{"formula": "In4RuY", "sg": "Pmma, no. 51", "xc": "DFT-r2SCAN", "occupation n_5p per In atom": 2.1, "In 5p-band center vs. E_F (occupied states) [eV]": -3.19}
{"formula": "O6PuTlV", "sg": "C2, no. 5", "xc": "DFT-r2SCAN", "magnetic moment on the plutonium atom [μB]": 1.64}